Computed values

crystal & case & method & remark & C_Q (e²qQ/h) of ¹⁷O [MHz] & η$_Q$ \\
\hline
low-density amorphous InGaZnO$_4$ (4.75 g/cm³) & O atom (bonded to 2 In and 1 Ga; 3.30 Å from the defect) at an O vacancy (charge +2; the missing O was bonded to 3 In; nearest metals In at 2.4 Å, In at 2.6 Å, In at 2.9 Å, Zn at 3.1 Å and In at 4.0 Å) & DFT (r2SCAN) & such values missed their lab check; a learned potential made the glass & 5.43 & 0.54 \\
amorphous Ga-Zn oxide (Ga:Zn = 5:1) & O atom (bonded to 2 Ga and 1 Zn; 3.69 Å from the defect) at interstitial H (charge +1; as a hydroxyl; nearest metals Ga at 2.5 Å, Ga at 2.5 Å, Zn at 2.6 Å, Zn at 2.9 Å and Ga at 3.1 Å) & DFT (r2SCAN) & such values missed their lab check; a learned potential made the glass & 5.66 & 0.57 \\